DFT results

Crystal; Symmetry; System; Method; Remark; Electron effective mass m* [mₑ]
CsGeCl3; Pm-3m; on the lattice of CsGeBr3; r²SCAN; -; 0.26
Al₂PAs; R3m; at 2 GPa; DFT-LDA; -; 0.31
WMoS₄; Cm; -3.6% biaxial strain parallel to (100), zero out-of-plane strain; GGA-PBE; doubtful; 0.48
BaSrZr₂O₆; Amm2; (001) biaxial strain, ε = +1%; GGA-PBEsol; -; 0.54
SiGe₅N₈; Pm; -; optB86b-vdW; -; 0.27
strontium hafnium oxide; Imma; (001) biaxial strain, ε = +1.5%; GGA-PBE; -; 0.60
InGa₂AlO₆; Cm; at 6 GPa; PW91; -; 0.24
HfSn₂S₃Se₃; -; sheet; GGA-PBEsol; -; 0.34
GeSi4C7; P-6; +2.25% shear strain between [11-20] and [1-100]; PBE+D3(BJ); doubtful: the gap is so narrow that the bands may be inverted; 0.07
HfSnTe2Se2; C2; -; r²SCAN; -; 0.54
LuSiGeNbO₈; I4̄m2; constrained to the LaSiGeNbO₈ lattice; DFT-LDA; doubtful; 2.47
GeSi₂N₄; Cc; -; mBJ; -; 0.43